Computed values

Q: What does DFT-LDA give for a (110)-oriented cubic PuRu surface in Pm-3m (9.4 Å thick layer) (remark: doubtful)?
A: The DOS near EF (about ±0.2 eV) is 2.812 states/eV per atom, the spin polarization ratio near the Fermi energy is 74.11 % and the highest spin magnetic moment among all atomic sites is 4.696 μB.

Task: estimate the optPBE-vdW result for B20 NiSi in P213.
Answer: DOS near EF (about ±0.2 eV) 0.357 states/eV per atom

Q: What does DFT (PBEsol) give for a slab cut parallel to the (010) plane of SrCaGa2 (ca. 8 Å thick, in the ordered crystal's own setting)?
A: The DOS near EF (about ±0.2 eV) is 0.645 states/eV per atom.

Q: What does hybrid DFT (HSE06) give for a (110)-oriented tetragonal ScPt2In surface in P4/mmm (17.0 Å thick layer)?
A: The DOS near EF (about ±0.2 eV) is 0.285 states/eV per atom.

Task: estimate the DFT-LDA result for the (110) surface of Y2AuZn in Fm-3m (10.0 Å film).
Answer: DOS near EF (about ±0.2 eV) 0.780 states/eV per atom

Task: estimate the r²SCAN+rVV10 result for the (100) surface of MnGe2 in I4/mcm (11.7 Å film).
Answer: DOS near EF (about ±0.2 eV) 0.481 states/eV per atom, spin polarization ratio near the Fermi energy -17.19 % and highest spin magnetic moment among all atomic sites 3.614 μB

Q: What does AM05 give for a (010)-oriented orthorhombic HfTiGe4 surface in Amm2 (7.4 Å thick layer)?
A: The DOS near EF (about ±0.2 eV) is 0.701 states/eV per atom.

Q: What does DFT-LDA give for the (110) surface of Ti2InGa in P4/mmm (4.1 Å film)?
A: The DOS near EF (about ±0.2 eV) is 2.312 states/eV per atom.

Q: What does TASK give for tetragonal CaLa2Pt2 in P4/mbm?
A: The DOS near EF (about ±0.2 eV) is 0.716 states/eV per atom.

Q: What does DFT (PBEsol) give for the (11-20) surface of Ti4SnBiN2 in P-6m2 (6.4 Å film)?
A: The DOS near EF (about ±0.2 eV) is 0.672 states/eV per atom.

Q: What does DFT (PBEsol) give for a (100)-oriented monoclinic Zr2Ta2WC5 surface in C2/m (4.6 Å thick layer)?
A: The DOS near EF (about ±0.2 eV) is 0.616 states/eV per atom.

Task: estimate the DFT (r2SCAN) result for the (110) surface of Au8Ag3In2 in Cmmm (21.0 Å film).
Answer: DOS near EF (about ±0.2 eV) 0.292 states/eV per atom

Q: What does HSE12s give for a (100)-oriented monoclinic Pt2NiCu3 surface in C2/m (7.8 Å thick layer)?
A: The DOS near EF (about ±0.2 eV) is 0.368 states/eV per atom.

Task: estimate the DFT (r2SCAN) result for a (110)-oriented orthorhombic Zr2O surface in Pnnm (11.4 Å thick layer).
Answer: DOS near EF (about ±0.2 eV) 0.676 states/eV per atom

Task: estimate the rev-vdW-DF2 result for a two-dimensional crystal of monoclinic Sb3Se4 in C2/m (1 monolayer) (remark: doubtful: it relaxed to a cell whose proportions differ from the given one's by over 8%).
Answer: DOS near EF (about ±0.2 eV) 0.361 states/eV per atom

Q: What does DFT (PBEsol) give for a (010)-oriented orthorhombic MgTi4N5 surface in Immm (4.2 Å thick layer)?
A: The DOS near EF (about ±0.2 eV) is 0.303 states/eV per atom.